DFT results

[r2SCAN+rVV10 shifted to the HSE06 gap] rhombohedral Cs3AgSe2 in R-3c: refractive index at 589 nm (across c) = 1.97, refractive index at 589 nm (along c) = 2.20
[r2SCAN+rVV10 shifted to the HSE06 gap] monoclinic Na2PbPuCl8 in P2/m: refractive index at 589 nm (along b) = 1.83, refractive index at 589 nm (at 26° from c) = 1.86, refractive index at 589 nm (at 27° from a) = 1.98
[r2SCAN shifted to the HSE06 gap] monoclinic Na2Sb2(C2O4)F6 in C2/c: refractive index at 589 nm (at 44° from c) = 1.55, refractive index at 589 nm (at 36° from a) = 1.70, refractive index at 589 nm (along b) = 1.76
[r2SCAN+rVV10 shifted to the HSE06 gap] CmAt3 in R-3: refractive index at 589 nm (across c) = 2.30, refractive index at 589 nm (along c) = 2.26
[r2SCAN+rVV10 shifted to the HSE06 gap] monoclinic BaSnTe3 in C2/m: refractive index at 589 nm (nearly perpendicular to the bc plane) = 3.08, refractive index at 589 nm (at 9° from c) = 3.30, refractive index at 589 nm (along b) = 3.33
[r2SCAN+U shifted to the HSE06 gap] monoclinic MnGe2F6 in C2/c: refractive index at 589 nm (at 6° from c) = 1.66, refractive index at 589 nm (along b) = 1.67, refractive index at 589 nm (nearly perpendicular to the bc plane) = 1.71
[r2SCAN+rVV10 shifted to the HSE06 gap] orthorhombic ZnPt(NH3)4(C2O4)2·4H2O in Immm: refractive index at 589 nm (along a) = 1.53, refractive index at 589 nm (along b) = 1.59, refractive index at 589 nm (along c) = 1.71
[r2SCAN+U shifted to the HSE06 gap] triclinic BaSr3Co4O12 in P1: refractive index at 589 nm (at 27° from c) = 2.36, refractive index at 589 nm (at 25° from b) = 2.38, refractive index at 589 nm (at 9° from a) = 2.74
[r2SCAN+rVV10 shifted to the HSE06 gap] monoclinic Rb2UPu2Se6 in C2/m: refractive index at 589 nm (nearly perpendicular to the ab plane) = 2.16, refractive index at 589 nm (at 4° from a) = 3.16, refractive index at 589 nm (along b) = 3.49
[r2SCAN shifted to the HSE06 gap] tetragonal SrCaCu2F8 in I-4: refractive index at 589 nm (across c) = 1.50, refractive index at 589 nm (along c) = 1.45
[r2SCAN+rVV10 shifted to the HSE06 gap] SnCl4·8H2O in C2/c: refractive index at 589 nm (along b) = 1.59, refractive index at 589 nm (at 16° from c) = 1.60, refractive index at 589 nm (at 15° from a) = 1.62
[r2SCAN+rVV10 shifted to the HSE06 gap] monoclinic Ga2GeCl8 in C2/m: refractive index at 589 nm (along b) = 1.84, refractive index at 589 nm (at 22° from c) = 1.92, refractive index at 589 nm (at 16° from a) = 1.94